r2SCAN+rVV10//rev-vdW-DF2 predicts that CH3CH(CH3)OH/Ru(0001) precovered with hfac at a density of 1.3 nm⁻² (1.59 nm² cell, hfac: hexafluoroacetylacetonate) (remark: the same calculation in rev-vdW-DF2 missed its lab check on clean surfaces; the clean surface's cell may differ in width) has a change in adsorption energy from the clean surface (positive if weaker) of -0.45 eV. RPBE//rev-vdW-DF2 gives AlI3 on the Al/Ni-terminated (110) surface of NiAl at an initial Cl coverage of 7.5 atoms nm⁻² (0.94 nm² of surface per periodic cell) (remark: the same calculation in rev-vdW-DF2 missed its lab check on clean surfaces; it may split as it lands; it binds differently on the clean surface) a change in adsorption energy from the clean surface (positive if weaker) of 0.90 eV.